First-principles data

Compound & Symmetry & Functional & Remark & B/G ratio & Longitudinal wave velocity [km s⁻¹] & Transverse elastic wave velocity vt [km s⁻¹] & Debye-averaged speed of sound [km s⁻¹] & θD [K] & Minimum lattice contribution to the thermal conductivity [W/m-K] \\
\hline
SrNiRhCu & R3m & r2SCAN & metallic, and in good metals electrons carry most of the heat & 2.38 & 4.33 & 2.25 & 2.52 & 278 & 0.67 \\
Sr2Pt3Si5 & Ibam & r2SCAN & metallic, and in good metals electrons carry most of the heat & 2.11 & 4.86 & 2.62 & 2.92 & 331 & 0.81 \\
Sr2ZnMoO6 & P21/c & r2SCAN & - & 2.47 & 6.30 & 3.23 & 3.62 & 465 & 1.3 \\
MgIrPdZn & F-43m & r2SCAN & metallic, and in good metals electrons carry most of the heat & 2.29 & 4.77 & 2.50 & 2.80 & 343 & 0.92 \\